## Al(111)/Al0.67Sc0.33N(0001)/W(110) capacitor, listed top to bottom, with wurtzite Al0.67Sc0.33N, short-circuited, 8 cation planes thick, ordered alloy with zigzag chains of the rarer cation, bcc W and fcc Al strained to fit the film, abrupt single-domain model, polarized toward the top interface, at the interface that the polarization points away from
r2SCAN+rVV10 results
remark: not checked against measurements
interfacial N–W contact density (N in the film, W in the electrode): 18.1 per nm²
smallest interatomic separation between film-side N and electrode-side W: 2.05 Å
mean contact distance between the film's nitrogen and the electrode's tungsten atoms: 2.32 Å
interfacial Al–W contact density (Al in the film, W in the electrode): 18.1 per nm²
smallest interatomic separation between film-side Al and electrode-side W: 2.68 Å
mean contact distance between the film's aluminum and the electrode's tungsten atoms: 3.05 Å